First-principles data

We ran SCAN on germanium disulphide (GeS₂) (space group Ibam) ((001) plane strained biaxially by +1.2%) and found that its mh* (harmonic average over directions) is 1.975 m0.

When ordered Mg₀.₇₅Zn₀.₂₅S (space group C2/m) ((010) plane strained biaxially by +1.2%) is calculated with r²SCAN, the mh* (harmonic average over directions) is 0.706 m0, the strain energy is 2.628 meV atom⁻¹ and the half-trace of the in-plane stress tensor (compression negative) is 2.072 GPa.

We ran LDA on GaAlO₃ (space group R3c) ((0001) plane strained biaxially by +1.2%) and found that its mh* (harmonic average over directions) is 1.616 m0, its strain energy is 4.025 meV atom⁻¹ and its half-trace of the in-plane stress tensor (compression negative) is 6.313 GPa.

We ran PBE on Sr2HfSnO6 (space group Fm-3m) (remark: doubtful) and found that its mh* (harmonic average over directions) is 1.226 m0.

When GeSiC2 (space group P63mc) is calculated with PBE, the mh* (harmonic average over directions) is 0.537 m0.

We ran AM05 on titanium(IV) oxide (TiO₂) (space group P3₂21) ((0001) plane strained biaxially by +1.5%) (remark: doubtful) and found that its mh* (harmonic average over directions) is 1.552 m0. In the lab, unstrained TiO2 (anatase, I41/amd) shows a hole mass of 0.8 m_e.

We ran GFN1-xTB (tight binding) on ordered Ge₀.₁Si₀.₉ (space group R3m) (-1% uniaxial strain parallel to [1-100]) (remark: doubtful: the gap is so narrow that the bands may be inverted) and found that its mh* (harmonic average over directions) is 0.295 m0.

We ran GLLB-SC on rock-salt MgS (space group Fm-3m) and found that its mh* (harmonic average over directions) is 0.581 m0.

We ran LDA on CuBS2 (space group I-42d) (-1.2% biaxial strain in the (001) plane) and found that its mh* (harmonic average over directions) is 0.572 m0.

We ran r²SCAN on AlGa₆P₂As₅ (space group R3m) (+1% uniaxial strain parallel to [0001]) and found that its mh* (harmonic average over directions) is 0.182 m0, its strain energy is 0.968 meV atom⁻¹ and its uniaxial stress (+ tensile, − compressive) is 1.471 GPa.

When Ag₂H₂OTe (space group Pm) is calculated with mBJ, the mh* (harmonic average over directions) is 0.671 m0.

When a sheet of MgSn3O4 is calculated with r²SCAN (remark: doubtful), the mh* (harmonic average over directions) is 7.176 m0.

When trizinc diphosphide (Zn₃P₂) (space group Ia-3) is calculated with r²SCAN, the mh* (harmonic average over directions) is 0.235 m0.

We ran mBJ on CdHg2Zn2S5 (space group Imm2) (-0.75% biaxial strain in the (010) plane) and found that its mh* (harmonic average over directions) is 0.567 m0.

When lithium zinc nitride (LiZnN) (space group P2₁/c) is calculated with PBEsol, the mh* (harmonic average over directions) is 0.218 m0, the modulus of rigidity (Hill average) is 45.77 GPa, the Young's modulus E in the Hill approximation is 114.6 GPa, the highest Γ-point phonon frequency of the simulation cell is 651.0 cm⁻¹, the isotropic Poisson ratio (VRH) is 0.252 and the isotropic aggregate VP is 5.651 km/s.

When HfSiC₂ (space group P3m1) is calculated with RPBE, the mh* (harmonic average over directions) is 1.358 m0.